Simulation summary

| Crystal | Theory | Remark | Adsorption energy referenced to the free atom, for the incorporated or reconstructed state [eV] |
|---|---|---|---|
| a single Cu adatom on Al(111) with Zr in a quarter of its top layer | r2SCAN+rVV10 | this method missed its lab check on metal adatoms; the added element's arrangement is assumed; one such structure, met by chance | -3.888 |
| single W atom adsorbed on a pseudomorphic Zn bilayer on Cu(111) | r2SCAN+rVV10 | this method missed its lab check on metal adatoms; probably depends on the cell's size; functionals disagree on its spin; the added element's arrangement is assumed; one such structure, met by chance | -2.948 |